Simulation summary

According to HSE06 + transition-state theory with a kT/h prefactor, a Si dangling bond (backed by two Si and one O) near the interface of SiO2 on Si(001) (model 3) (0.7 Å into the Si from interface 2, total charge 0, reaction: Si-H → bare Si + H in a nearby bond) (remark: one path at one site in one model; this method missed its lab check) has a decadic logarithm of the forward rate constant in 1/s, corrected for zero-point energy, at 125 °C of -23.5, a decadic logarithm of the forward rate constant in 1/s, corrected for zero-point energy, at 400 °C of -8.4, a log10 of the ZPE-corrected reverse rate constant in s⁻¹ at 125 °C of 4.1 and a log10 of the ZPE-corrected reverse rate constant in s⁻¹ at 400 °C of 7.9. According to HSE06 + transition-state theory with a kT/h prefactor, a near-interface Si dangling bond backed by three C, SiO2 on 4H-SiC(11-20) (0.8 Å into the 4H-SiC from interface 2, total charge 0, reaction: Si-H → H in one of that atom's back bonds) (remark: one path at one site in one model; this method missed its lab check) has a decadic logarithm of the forward rate constant in 1/s, corrected for zero-point energy, at 125 °C of -29.6 and a decadic logarithm of the forward rate constant in 1/s, corrected for zero-point energy, at 400 °C of -12.0.